Calculated properties

An O atom (bonded to 3 In; 2.83 Å from the defect) at an O vacancy (charge 0; the missing O was bonded to 2 In and 1 Ga; nearest metals Ga at 1.6 Å, In at 1.8 Å, In at 2.4 Å, Ga at 3.3 Å and Zn at 3.4 Å) in InGaZnO₄ (amorphous, quench rate = 3 K/ps) was studied in DFT (r2SCAN) (remark: not checked against measurements; a learned potential made the glass; with the core hole its sign may differ), where its initial-state O 1s binding-energy shift (relative to its element's mean in the defect-free film) equals -0.20 eV and its initial-state O 1s binding-energy shift (relative to the same atom without the defect) equals 0.26 eV.

Within B2GP-PLYP-D3(BJ)//ωB97X-D3(BJ), the gas-phase DEA channel Ga(OH₂) + e⁻ → Ga⁻ + H₂O (remark: not checked against measurements; an atom's spin-orbit lowering may be too small) is found to have a thermochemical threshold energy at 0 K of 0.02 eV.

the inner-sphere complexation of [MnF(H₂O)₅]²⁺ with F⁻ in water to give [MnF₂(H₂O)₄]⁺ and H₂O was studied in r2SCAN-D4/SMD//B3LYP-D4 with no outer waters (remark: the same calculation in ωB97M-V/SMD missed its lab check; the method's mean absolute error on like measurements is 8.8 log units), where its log10 of the binding constant at 25 °C equals 26.6.

Nb_W in free-standing monolayer 2H-WSe₂ was studied in r2SCAN+rVV10, where its most stable charge with Fermi level in mid gap equals -1 e.